Computed values

Calculations on a neutral Cu-on-Ni antisite in Co2NiCu5 [Pmm2] (32-atom cell, from the pure elements) with DFT-PBEsol yield an energy of formation of -0.06 eV. Calculations on a neutral Pb-on-S antisite (site 2 of 3) in Pb3SnS4 [Pmm2] (32-atom cell, from the pure elements) with vdW-DF-cx (remark: doubtful: it includes the strain energy of another functional's geometry) yield an energy of formation of 3.17 eV. With MEAM (force field), we obtain for a (10-10)-oriented trigonal Fe7Co2 surface [P-3m1, No. 164] (10.3 Å thick film) a specific surface energy of 2.51 J m⁻². With hybrid DFT (HSE06), we obtain for a (11-20)-oriented rhombohedral Mn3Fe2Co2 surface [R-3m, No. 166] (4.8 Å thick film) (remark: doubtful) a work function φ of 4.48 eV. Calculations on the Mn_{Ni} defect in orthorhombic CuNiIrS4 [Imma, No. 74] (1/4 substitution) with vdW-DF yield a N(E) within ~0.4 eV of E_F of 0.513 states/eV per atom, a spin polarization near E_F of 2.39 %, a net magnetic moment of the simulation cell (spin only) of 2.871 μB and a largest on-site spin moment of 3.143 μB. Calculations on triclinic AgSO4 [P-1, No. 2] with v2-sregTM yield a N(E) within ~0.4 eV of E_F of 0.321 states/eV per atom. Calculations on the In_{Au} defect in monoclinic PtPd2Au [C2/m, No. 12] (1/9 substitution) with DFT-PBEsol yield a N(E) within ~0.4 eV of E_F of 1.213 states/eV per atom. Calculations on monoclinic Ca2V3O8 [C2/m, No. 12] with DFT (r2SCAN) yield a V/N of 12.0 Å3/atom. Calculations on tetragonal V7Co [I4/mmm, No. 139] with MEAM (force field) yield a min. optical phonon freq. at Γ (imag. as negative) of 130.7 1/cm. Calculations on the Va_{P}× defect (site 2 of 4) in trigonal Al2PAs [P3m1, No. 156] (64-atom supercell, referenced to the pure elements) with DFT (LDA) (remark: doubtful: it includes the strain energy of another functional's geometry) yield an energy of formation of 4.14 eV. With DFT-PBEsol, we obtain for tetragonal Ti2Pt2InSb [I-42d, No. 122] a V/N of 19.4 Å3/atom. With DFT (r2SCAN), we obtain for monoclinic Fe2Ni5 [C2/c, No. 15] a lattice parameter a of 11.09 Å, a cell length b of 4.292 Å, a unit-cell parameter c of 6.446 Å, a ρ of 8.785 g/cc, a nearest-neighbor distance averaged over all atoms of 2.448 Å and an angle β between the conventional lattice vectors a and c of 93.53 deg. Calculations on a (10-10)-oriented hexagonal Mg2NiSi surface [P6_3/mmc, No. 194] (10.6 Å thick film) with hybrid DFT (HSE06) (remark: doubtful: it includes the strain energy of another functional's geometry) yield a specific surface energy of 1.42 J m⁻². Calculations on a (110)-oriented monoclinic Mn2Ag2AlS6 surface [C2/m, No. 12] (9.7 Å thick film) with DFT (LDA) yield a net magnetization of 0.51 μB per atom. With DFT (LDA), we obtain for V2PdAuS4 [P-3m1] a N(E) within ~0.4 eV of E_F of 0.399 states/eV per atom. Calculations on a sheet of MnCr2O8 with DFT (LDA) yield an electron affinity χ of 7.36 eV. Calculations on a (110)-oriented tetragonal HfTiCoIn surface [P4mm, No. 99] (6.3 Å thick film) with DFT-PBEsol yield a specific surface energy of 1.47 J m⁻². With hybrid DFT (HSE06), we obtain for a (001)-oriented monoclinic Ti2V3C4 surface [C2/m, No. 12] (19.0 Å thick film) (remark: doubtful: it includes the strain energy of another functional's geometry) a specific surface energy of 2.44 J m⁻². Calculations on orthorhombic YGa [Cmcm, No. 63] with SCAN+rVV10 yield a N(E) within ~0.4 eV of E_F of 0.742 states/eV per atom. Calculations on a neutral Pt interstitial in ScPtZn [Cmcm] (36-atom cell, from the pure elements) with vdW-DF2 (remark: doubtful: it includes the strain energy of another functional's geometry) yield an energy of formation of 1.82 eV. With hybrid DFT (HSE06), we obtain for Sc substituting for Nb in CaNb2Ir2 [I4/mmm] (1 in 10) a substitutional energy of -0.88 eV. Calculations on the (100) surface of HfCrN [P4/nmm] (4.6 Å film) with PBEsol+SOC (remark: doubtful) yield a N(E) within ~0.2 eV of E_F of 0.648 states/eV per atom, a largest on-site spin moment of 2.067 μB and a largest orbital moment magnitude on any atom of 0.014 μB. Calculations on the Cu_{Fe} defect in orthorhombic SrFe2In3 [Cmcm, No. 63] (1/8 substitution) with DFT (r2SCAN) (remark: not the ground state) yield a substitutional energy of -0.59 eV. Calculations on monoclinic CoTeI [P2_1/m, No. 11] with TASK yield a theoretical energy band gap of 0.74 eV. With hybrid DFT (HSE06), we obtain for a thin (110)-oriented layer of Fe3PtNi2 (thickness ≈ 7 Å, indices referred to the ordered cell, Ru substituted for the outermost Fe) a net magnetization of 1.65 μB per atom. Calculations on monoclinic Al2Se3 [Cm, No. 8] with hybrid DFT (HSE06) yield a lattice parameter a of 6.846 Å, a cell length b of 11.66 Å, a unit-cell parameter c of 3.845 Å, a ρ of 3.804 g/cc, a nearest-neighbor distance averaged over all atoms of 2.361 Å and an average distance from Se to its 2 nearest neighbors of 2.393 Å. In the lab, Al2Se3 (defect wurtzite, P63mc) shows a density of 3.91 g/cm³. With N12, we obtain for the Mn_{Li} defect (12-fold site) in rhombohedral Li8PtO6 [R-3, No. 148] (x_Mn = 6.25%) a net magnetic moment of the simulation cell (spin only) of 4.001 μB and a largest on-site spin moment of 3.377 μB. Calculations on the F_{O} defect (next to 2 Ti) in orthorhombic Pb2ZrTiO6 [Pmm2, No. 25] (x_F = 16.7%) with DFT (LDA) yield a theoretical largest energy gap near the Fermi level of 2.371 eV and a theoretical energy gap between occupied and unoccupied states of 0.000 eV. With DFT-PBEsol, we obtain for Y6P5Bi [C2/m] an E_f of -1.51 eV per atom. With PBEsol+D3, we obtain for rhombohedral MgZn6Se7 [R3m, No. 160] a theoretical largest energy gap near the Fermi level of 1.469 eV and a theoretical energy gap between occupied and unoccupied states of 1.469 eV. With rVV10, we obtain for tetragonal La2Ir3CuP4 [P-4m2, No. 115] a N(E) within ~0.4 eV of E_F of 0.430 states/eV per atom. Calculations on the Va_{Zr}× defect in a sheet of Zr3TiS8 (36-atom supercell, referenced to the pure elements) with DFT (LDA) (remark: doubtful: it includes the strain energy of another functional's geometry) yield an energy of formation of 6.46 eV.